[r2SCAN+rVV10] Pm-3n Cr3Si(110) on Im-3 CoSb3(110): shortest distance across the interface = 2.57 Å, interfacial dipole = -0.311 eV
[r2SCAN+rVV10] SiO2(001) [P4_12_12] covered by trigonal La2O2Se(0001): shortest distance across the interface = 1.60 Å, interfacial dipole = -3.19 eV
[r2SCAN+rVV10] α-Li3N(11-20) covered by MAX-phase Zr2InN(0001): shortest distance across the interface = 2.15 Å, interfacial dipole = 3.67 eV
[r2SCAN+rVV10] monoclinic AlGa3N4(010) [wurtzite (11-20)] covered by body-centered cubic W(110): shortest distance across the interface = 2.04 Å, interfacial dipole = 0.742 eV
[r2SCAN+rVV10] orthorhombic SiS2(010) covered by rock-salt NbN(100): shortest distance across the interface = 2.72 Å, interfacial dipole = -0.273 eV
[r2SCAN+rVV10] trigonal SrMg2As2(0001) covered by orthorhombic WP2(111): shortest distance across the interface = 2.40 Å, interfacial dipole = 1.25 eV
[r2SCAN+rVV10] rhombohedral InSe(0001) covered by hexagonal Cr2AlC(0001): shortest distance across the interface = 2.30 Å, interfacial dipole = -0.501 eV
[r2SCAN+rVV10] I4/mmm MoSi2(001) on Pa-3 PtP2(110): shortest distance across the interface = 2.25 Å, interfacial dipole = -0.447 eV
[r2SCAN+rVV10] Pm-3m NdZn(100) on P-3m1 Ag2BaS2(0001), fit 2: shortest distance across the interface = 2.86 Å, interfacial dipole = -0.516 eV
[r2SCAN+rVV10] chalcopyrite-type ZnSnSb2(100) covered by B32 LiGa(110), fit 2: shortest distance across the interface = 2.56 Å, interfacial dipole = -0.322 eV
[r2SCAN+rVV10] rhombohedral BiFeO3(11-20) covered by rhombohedral B13C2(01-12): shortest distance across the interface = 1.39 Å, interfacial dipole = 1.37 eV
[r2SCAN+rVV10] monoclinic SrSiO3(100) covered by orthorhombic Ni2Si(100), fit 2: shortest distance across the interface = 1.91 Å, interfacial dipole = 1.88 eV
[r2SCAN+rVV10] I41/amd YSi2(001) on Fm-3m CaF2(110), fit 2: shortest distance across the interface = 2.15 Å, interfacial dipole = 1.51 eV
[r2SCAN+rVV10] monoclinic Ni3Sn4(100) covered by hexagonal YCu5(10-10), fit 2: shortest distance across the interface = 2.32 Å
[r2SCAN+rVV10] zircon-type NbBO4(100) covered by orthorhombic CuTe(001): shortest distance across the interface = 3.22 Å, interfacial dipole = -0.320 eV
[r2SCAN+rVV10] rhombohedral KLaO2(10-14) covered by bcc Cs(110): shortest distance across the interface = 3.07 Å, interfacial dipole = 0.830 eV